Crystal; System; Functional; Remark; Result
aqueous cleavage of the Sn-O bond of Sn(OH)3-OIn(OH)2(H2O) (a cluster model of an oxide of In, Ga, Zn or Sn, such as IGZO or ITO) by F⁻; 3 further explicit waters, etchant at 1 mol/L, a path on which the metal first binds the new group; ωB97M-V/SMD//B3LYP-D4; "this method missed its lab check; includes the metal's uptake of water; the metal may hold too few waters; forms with a further bridge, which can be much lower, were left out"; "electronic energy of the pre-reaction complex with respect to the separated reactants -175.0 kJ/mol; electronic energy ΔE of the first TS (formation of the tin-fluorine bond) with the isolated reactants as zero -141.4 kJ/mol"
B-O bond-breaking reaction in wet etching of borosilicate glass (modeled as a B(OH)F-OSi(OH)3 cluster) by aqueous H2PO4⁻; 3 further explicit waters, etchant at 1 mol/L, associative path; ωB97M-V/SMD//B3LYP-D4; this method missed its lab check; "electronic energy of the pre-reaction complex with respect to the separated reactants -62.8 kJ/mol; electronic energy change on forming the intermediate adduct from the isolated reactants -92.1 kJ/mol; ΔE(TS2, B–O cleavage + H transfer) vs. separated reactants -49.4 kJ/mol; E_el(product complex) − E_el(separated reactants) -76.5 kJ/mol"
aqueous cleavage of the Si-Ge bond of Si(OH)2-Ge on an edge of a ten-atom cage cut from silicon and capped with H, as on a (100) face, with Si elsewhere (a cluster model of SiGe) by OH⁻; 3 further explicit waters, etchant at 1 mol/L, associative path; ωB97M-V/SMD//B3LYP-D4; this method missed its lab check; "electronic energy of the pre-reaction complex with respect to the separated reactants -93.9 kJ/mol; electronic energy ΔE of the first TS (formation of the silicon-oxygen bond) with the isolated reactants as zero -41.2 kJ/mol; ΔE_elec of the first intermediate (adduct) vs. separated reactants -93.8 kJ/mol; ΔE(TS2, Si–Ge cleavage) relative to separated reactants -92.1 kJ/mol; electronic energy ΔE of intermediate 2 (after bond scission, with a new group bound to the centre) referenced to the free reactants -139.5 kJ/mol; electronic energy of the third saddle point (H transfer) relative to the separated-reactant limit -88.9 kJ/mol"
wet-etch reaction in which liquid water breaks the Si-Si bond of silicon modeled as a Si(SiH3)(OH)2-SiH3 cluster; 4 further explicit waters, in pure water, direct path with no adduct; ωB97M-V/SMD//B3LYP-D4; this method missed its lab check; "electronic energy of the pre-reaction complex with respect to the separated reactants -48.4 kJ/mol; electronic energy of the first transition state relative to the separated reactants (Si-O forms, Si-Si breaks and H transfer) 27.3 kJ/mol; electronic energy ΔE of the intermediate (scissile bond broken, incoming group attached to the center) with respect to the free reactants 15.6 kJ/mol; relative electronic energy of TS2 (H transfer, separated reactants as zero) 20.9 kJ/mol; E_el(product complex) − E_el(separated reactants) -148.9 kJ/mol"
Sc–N bond cleavage in ScF2(H2O)-NHSc(OH)2(H2O) (a cluster model of ScN) by OH⁻ in aqueous solution; 3 further explicit waters, etchant at 1 mol/L, hydrolysis; ωB97M-V/SMD//B3LYP-D4; "this method missed its lab check; includes the metal's uptake of water; the metal may hold too few waters; forms with a further bridge, which can be much lower, were left out"; "electronic energy of the pre-reaction complex with respect to the separated reactants -193.9 kJ/mol; electronic energy of the transition state relative to the separated reactants (Sc-N breaks and H transfer) -139.9 kJ/mol; E_el(product complex) − E_el(separated reactants) -244.7 kJ/mol"
the aqueous cleavage of the Si-O bond of SiF3-OAl(OH)2(H2O) (a cluster model of a silicate of Al) by HF2⁻; 3 further explicit waters, etchant at 1 mol/L, associative path; ωB97M-V/SMD//B3LYP-D4; "this method missed its lab check; includes the metal's uptake of water; the metal may hold too few waters; forms with a further bridge, which can be much lower, were left out"; "electronic energy of the pre-reaction complex with respect to the separated reactants -77.7 kJ/mol; electronic energy ΔE of the first TS (formation of the silicon-fluorine bond) with the isolated reactants as zero -72.7 kJ/mol; ΔE_elec of the first intermediate (adduct) vs. separated reactants -101.6 kJ/mol; TS2 electronic energy (2 × H transfer, vs. free reactants) -89.2 kJ/mol; relative electronic energy of the second intermediate (adduct, separated reactants set to zero) -94.2 kJ/mol; electronic energy of the third transition state relative to the separated reactants (Si-F forms and 2 H transfers) -83.5 kJ/mol"
aqueous-phase Ti–O bond breaking by the HF2⁻ anion in titanium silicate modeled by the TiF3-OSi(OH)3 cluster; 3 further explicit waters, etchant at 1 mol/L, a path on which the metal first binds the new group; ωB97M-V/SMD//B3LYP-D4; "this method missed its lab check; includes the metal's uptake of water; the metal may hold too few waters; forms with a further bridge, which can be much lower, were left out"; "electronic energy of the pre-reaction complex with respect to the separated reactants -135.6 kJ/mol; TS1 electronic energy relative to infinitely separated reactants (Ti-F bond forming, H transferring) -102.0 kJ/mol; electronic energy of INT1 (scissile bond intact, new group other than water bound to the metal) relative to the isolated reactants -148.1 kJ/mol; electronic energy change from the separated reactants to the second transition state, in which a new Ti–F bond is formed -119.5 kJ/mol; electronic energy, with respect to the isolated reactants, of the second intermediate with the bond unbroken and a new group other than H2O bound to the metal centre -153.9 kJ/mol; electronic energy of the third saddle point (H transfer) relative to the separated-reactant limit -156.8 kJ/mol"
aqueous cleavage of the Si-O bond of Si(OH)2-O in the ring Si(OH)2O(SiH2O)2 (a cluster model of strained SiO2) by two HF; 3 further explicit waters, etchant at 1 mol/L, its parts already together, associative path; ωB97M-V/SMD//B3LYP-D4; this method missed its lab check; "electronic energy of the pre-reaction complex with respect to the separated reactants -36.1 kJ/mol; electronic energy ΔE of the first TS (formation of the silicon-fluorine bond) with the isolated reactants as zero -14.1 kJ/mol; electronic energy change on forming the intermediate adduct from the isolated reactants -25.9 kJ/mol; E_el(TS2, Si–O breaking and 3 H transfers) − E_el(separated reactants) -11.5 kJ/mol; E_el(product complex) − E_el(separated reactants) -65.9 kJ/mol"